CoNi4Cu5 (C2/m, monoclinic) was studied in DFT-r2SCAN, where its a equals 12.74 angstrom, its lattice parameter b equals 3.561 angstrom, its c-axis length equals 4.986 angstrom, its ρ_calc equals 9.227 g/cm^3, its average nearest-neighbour interatomic distance equals 2.457 angstrom and its β angle of the conventional unit cell equals 103.4 °.